DFT results

| compound | space group | system | functional | result |
|---|---|---|---|---|
| Fe<sub>3</sub>SnC | Pm-3m, cubic | Sb incorporated on the Sn sublattice (Sb<sub>Sn</sub>), 1 of 8 replaced | HSE | density of states within about 0.4 eV of the Fermi energy 0.183 states/eV per atom |
| Rh<sub>2</sub>ZnGe | Fm-3m, cubic | (110)-oriented surface, 10.6 Å thin film | r²SCAN | electron work function 4.88 eV |